| Crystal | Symmetry | Case | Theory | Result |
|---|---|---|---|---|
| Ru1 Si2 Sr1 | - | slab cut parallel to the (010) plane, about 8 Å thick (on the ordered crystal's own axes) | PBEsol | DOS within ~0.2 eV of EF 0.636 states/eV per atom |
| (010) Cs1 Pd1 Te1 surface | C2/m, no. 12 | 9.1 Å film | HSE06 | electron affinity 3.96 eV |
| Pd12 Sn3 Ti1 | P4/mmm, no. 123 | gallium-on-tin substitution (site 2 of 2), 1 in 6 | SOGGA | ΔE_sub 0.24 eV |
| Mg14GaSn | P-6m2 | neutral Mg interstitial, 32-atom cell | r²SCAN | DOS within ~0.4 eV of EF 0.372 states/eV per atom |